phenol adsorbed on α-cristobalite SiO2(101) with 4.9 single silanols per nm², adsorbed without dissociation, 0.61/nm²; r2SCAN+rVV10; closest H···O hydrogen-bonding contact from adsorbate O-H to the acceptor O 1.75 Å; largest adsorption-induced change in O-H bond length 0.019 Å
the gas-phase reaction TaF5(PMe3) → TaF5 + PMe3; PBE0-D3(BJ); Ta-P bond length to the leaving ligand in the reactant 2.705 Å; total Wiberg-Mayer bond index to the leaving ligand 0.46; relaxed bond force constant k_relaxed for the bond that dissociates 103 N/m; Σq_Bader over the atoms of the leaving ligand, reactant state 0.23 e; De (frozen fragment geometries) 185 kJ mol⁻¹